Computed values

* platinum silicide (Pt₆Si₅) (space group No. 11): r²SCAN magnetic moment 0.00 μB/atom
* PtAu₃Ga₈ intermetallic (space group No. 221): r²SCAN magnetic moment 0.00 μB/atom
* chromium titanium niobium oxide (CrTiNbO₆) (space group No. 7): r2SCAN+U+rVV10 magnetic moment 0.00 μB/atom
* holmium copper sulfide (Ho₅CuS₄) (space group No. 12): r²SCAN (remark: 4f moments left out) magnetic moment 0.00 μB/atom
* Y4PtS2 (space group R-3m): r2SCAN+rVV10 (remark: the magnetic order is undecided) magnetic moment 0.00 μB/atom
* niobium selenide (Nb₅Se₈) (space group No. 12): GGA-PBEsol magnetic moment 0.00 μB/atom
* ZrBe₈Si₇As₄P₁₂ (space group No. 1): HSE magnetic moment 0.00 μB/atom
* ScSbSe₃ (space group No. 62): r2SCAN+rVV10 magnetic moment 0.00 μB/atom